First-principles data

| formula | space group | system | experimental value | functional | remark | result |
|---|---|---|---|---|---|---|
| V2PdAg | P4/mmm | - | - | r2SCAN | - | density ρ 9.086 g/cm³; mean NN distance 2.661 angstrom; lattice parameter along the a axis 3.763 angstrom; lattice parameter c 4.080 angstrom; average distance from the Ag site to its 12 nearest neighbors 2.737 angstrom |
| MgIn2AlSn2 | Ibam | - | - | r2SCAN | - | density ρ 5.718 g/cm³; mean NN distance 2.930 angstrom; lattice parameter along the a axis 6.549 angstrom; b-axis lattice constant 14.11 angstrom; lattice parameter c 6.518 angstrom; average distance from the Al site to its 12 nearest neighbors 3.131 angstrom |
| V6TeSe | P3 | - | - | r2SCAN | - | density ρ 7.702 g/cm³; mean NN distance 2.457 angstrom; lattice parameter along the a axis 6.786 angstrom; lattice parameter c 8.307 angstrom |
| Cd2STe | P4/mmm | - | - | PBEsol | - | density ρ 6.750 g/cm³; mean NN distance 2.868 angstrom; lattice parameter along the a axis 4.056 angstrom; lattice parameter c 5.751 angstrom; average distance from the Cd site to its 6 nearest neighbors 2.870 angstrom |
| CsVS2O8 | C2/m | - | - | r2SCAN | - | density ρ 3.370 g/cm³; mean NN distance 1.651 angstrom; lattice parameter along the a axis 8.314 angstrom; b-axis lattice constant 5.185 angstrom; lattice parameter c 8.631 angstrom; angle β between the conventional lattice vectors a and c 95.21 degrees |
| Cd3In | Pm-3m | (001) biaxial strain, ε = +1.6% | - | r2SCAN | - | density ρ 8.129 g/cm³; mean NN distance 3.181 angstrom; smallest first-neighbour distance of cadmium 3.181 angstrom; maximum first-shell bond length around cadmium 3.228 angstrom; relative change in the (001) interplanar spacing -1.373 % |
| Rb2H4AsPO8 | C2 | - | - | r2SCAN | - | density ρ 3.089 g/cm³; mean NN distance 1.451 angstrom; lattice parameter along the a axis 10.87 angstrom; b-axis lattice constant 7.361 angstrom; lattice parameter c 7.723 angstrom; angle β between the conventional lattice vectors a and c 134.6 degrees |
| AlGaNAs | Pmm2 | Pmm2 configuration, 22% heteroatomic pairs | - | r2SCAN | - | density ρ 4.802 g/cm³; mean NN distance 2.109 angstrom; lattice parameter along the a axis 3.560 angstrom; b-axis lattice constant 3.594 angstrom; lattice parameter c 15.05 angstrom |
| BaInP | P63/mmc | - | - | PBEsol | - | density ρ 5.494 g/cm³; mean NN distance 2.949 angstrom; lattice parameter along the a axis 4.600 angstrom; lattice parameter c 9.340 angstrom; average distance from the In site to its 3 nearest neighbors 2.656 angstrom |
| C12H4F4At2O2 | P-1 | - | - | r²SCAN+D3(BJ) | - | density ρ 3.314 g/cm³; mean NN distance 1.310 angstrom; lattice parameter along the a axis 5.853 angstrom; b-axis lattice constant 6.254 angstrom; lattice parameter c 9.622 angstrom; mean distance between the At site and its first-shell neighbors 2.194 angstrom |
| Cr2ZrTi2CP4 | Imm2 | - | - | r2SCAN | - | density ρ 4.750 g/cm³; mean NN distance 2.378 angstrom; lattice parameter along the a axis 3.408 angstrom; b-axis lattice constant 4.968 angstrom; lattice parameter c 17.63 angstrom; average distance from the P site to its 6 nearest neighbors 2.521 angstrom |
| RuAgPtNiAl4 | Pmmm | - | - | PBEsol | - | density ρ 8.685 g/cm³; mean NN distance 2.576 angstrom; lattice parameter along the a axis 3.055 angstrom; b-axis lattice constant 5.971 angstrom; lattice parameter c 5.982 angstrom; average distance from the Ru site to its 8 nearest neighbors 2.543 angstrom |
| Ga4Sb4P5As3 | Pmm2 | - | - | r2SCAN | - | density ρ 5.320 g/cm³; mean NN distance 2.501 angstrom; lattice parameter along the a axis 3.857 angstrom; b-axis lattice constant 10.46 angstrom; lattice parameter c 8.863 angstrom; average distance from the Sb site to its 4 nearest neighbors 2.653 angstrom |
| PbMg2O3 | Immm | - | - | HSE06 | - | density ρ 6.756 g/cm³; mean NN distance 2.129 angstrom; lattice parameter along the a axis 3.418 angstrom; b-axis lattice constant 4.129 angstrom; lattice parameter c 10.58 angstrom; average distance from the Pb site to its 8 nearest neighbors 2.725 angstrom |
| Au2AgIn | I4/mmm | - | - | r2SCAN | - | density ρ 13.93 g/cm³; average distance from the Ag site to its 12 nearest neighbors 2.964 angstrom |
| D03 Mn3Si | - | (001) biaxial strain, ε = +0.5% | unstrained Mn3Si (Fm-3m): density = 6.72 g/cm³ | PBEsol | doubtful | density ρ 7.399 g/cm³; mean NN distance 2.414 angstrom; smallest first-neighbour distance of manganese 2.414 angstrom; maximum first-shell bond length around manganese 2.414 angstrom; relative change in the (001) interplanar spacing -0.552 % |
| LaOs2Ge2 | I4/mmm | - | - | PBEsol | - | density ρ 11.98 g/cm³; mean NN distance 2.619 angstrom; lattice parameter along the a axis 4.248 angstrom; lattice parameter c 10.21 angstrom; average distance from the La site to its 16 nearest neighbors 3.302 angstrom |
| CuAuSn | R-3m | - | - | PBEsol | - | density ρ 11.21 g/cm³; mean NN distance 2.579 angstrom; lattice parameter along the a axis 4.390 angstrom; lattice parameter c 20.19 angstrom; average distance from the Au site to its 10 nearest neighbors 2.848 angstrom |
| Ti2RhNi8 | C2/m | - | - | r2SCAN | - | density ρ 8.769 g/cm³; mean NN distance 2.461 angstrom; lattice parameter along the a axis 12.94 angstrom; b-axis lattice constant 3.573 angstrom; lattice parameter c 5.677 angstrom; angle β between the conventional lattice vectors a and c 105.4 degrees |
| MgAlBr6 | Fm-3m | - | - | r2SCAN | - | density ρ 3.277 g/cm³; mean NN distance 2.499 angstrom; lattice parameter along the a axis 10.25 angstrom; average distance from the Mg site to its 6 nearest neighbors 2.645 angstrom |
| GaSb5Te9 | P3m1 | - | - | r²SCAN+D3(BJ) | - | density ρ 6.377 g/cm³; mean NN distance 2.985 angstrom; lattice parameter along the a axis 4.233 angstrom; lattice parameter c 30.65 angstrom; average distance from the Ga site to its 6 nearest neighbors 2.914 angstrom |
| AgLiIn2Te4 | Aem2 | - | - | PBEsol | - | density ρ 5.431 g/cm³; mean NN distance 2.723 angstrom; lattice parameter along the a axis 9.067 angstrom; b-axis lattice constant 9.089 angstrom; lattice parameter c 12.69 angstrom |
| LaPtBiO | P4/nmm | - | - | r2SCAN | - | density ρ 10.91 g/cm³; mean NN distance 2.583 angstrom; lattice parameter along the a axis 4.429 angstrom; lattice parameter c 8.675 angstrom; average distance from the Bi site to its 4 nearest neighbors 2.710 angstrom |
| CdFeRh4Al2 | P4/mmm | - | - | r2SCAN | - | density ρ 9.379 g/cm³; mean NN distance 2.608 angstrom; lattice parameter along the a axis 4.277 angstrom; lattice parameter c 6.135 angstrom; average distance from the Cd site to its 8 nearest neighbors 2.681 angstrom |
| CdAg2C2O6 | P-3 | - | - | r²SCAN+rVV10 | - | density ρ 5.318 g/cm³; mean NN distance 1.564 angstrom; lattice parameter along the a axis 5.282 angstrom; lattice parameter c 5.791 angstrom; average distance from the Cd site to its 6 nearest neighbors 2.292 angstrom |
| BaSrCd2Zn2N4 | Amm2 | - | - | r2SCAN | - | density ρ 5.933 g/cm³; mean NN distance 2.107 angstrom; lattice parameter along the a axis 5.032 angstrom; b-axis lattice constant 5.080 angstrom; lattice parameter c 13.94 angstrom; mean distance between the Cd site and its first-shell neighbors 2.618 angstrom |
| Ga5Al2N7 | Imm2 | Imm2 configuration, 48% heteroatomic pairs | - | r2SCAN | - | density ρ 5.333 g/cm³; mean NN distance 1.913 angstrom; lattice parameter along the a axis 3.158 angstrom; b-axis lattice constant 22.11 angstrom; lattice parameter c 4.463 angstrom |
| LaCuGeI | R-3m | - | - | r²SCAN+D3(BJ) | - | density ρ 6.077 g/cm³; mean NN distance 2.747 angstrom; lattice parameter along the a axis 4.203 angstrom; lattice parameter c 43.09 angstrom; average distance from the Cu site to its 4 nearest neighbors 2.461 angstrom |
| CuAu-ordered Ga2PAs | - | - | - | r2SCAN | - | density ρ 4.750 g/cm³; mean NN distance 2.392 angstrom; lattice parameter along the a axis 3.928 angstrom; lattice parameter c 5.557 angstrom; average distance from the Ga site to its 4 nearest neighbors 2.406 angstrom |
| Co2NiGa | P4/mmm | - | - | r2SCAN | - | density ρ 8.991 g/cm³; mean NN distance 2.436 angstrom; lattice parameter along the a axis 3.444 angstrom; lattice parameter c 3.834 angstrom; average distance from the Co site to its 12 nearest neighbors 2.530 angstrom |
| Pb6SSe2Te3 | C2/m | - | - | r2SCAN | - | density ρ 7.967 g/cm³; mean NN distance 3.108 angstrom; lattice parameter along the a axis 23.21 angstrom; b-axis lattice constant 4.470 angstrom; lattice parameter c 7.736 angstrom; angle β between the conventional lattice vectors a and c 109.4 degrees |
| CsRbCd2Bi2 | P4mm | - | - | PBEsol | - | density ρ 6.532 g/cm³; mean NN distance 3.266 angstrom; lattice parameter along the a axis 4.987 angstrom; lattice parameter c 8.803 angstrom; average distance from the Cd site to its 4 nearest neighbors 3.035 angstrom |